With MACE-MPA-0 (machine-learned potential), we obtain for Ga3PAs2 (Cm) (-1% uniaxial strain along [010]) an energy relative to the unstrained cell of 0.748 meV/atom and a uniaxial stress, positive in tension of -1.059 GPa.
Calculations on cubic BaCl2 (+0.75% uniaxial strain along [001]) with DFT-PBE yield an energy relative to the unstrained cell of 0.210 meV/atom and a uniaxial stress, positive in tension of 0.310 GPa.